Simulation summary

Calculations on bcc chromium metal (pressure: 6 GPa) with r2SCAN meta-GGA yield a mean density of states in a window of roughly ±0.2 eV centred on EF of 0.600 states/eV per atom, an average band velocity magnitude at EF of 5.800 10⁵ m/s, a polarization-averaged intraband plasma energy of 7.423 eV and a direction-averaged resistivity scaling figure of merit (ρ0λ) of 5.861 10⁻¹⁶ Ω m².
Calculations on tetragonal Sn₄As (I4/mmm) (fixed Bi₄As cell) with WC yield a mean density of states in a window of roughly ±0.2 eV centred on EF of 0.596 states/eV per atom.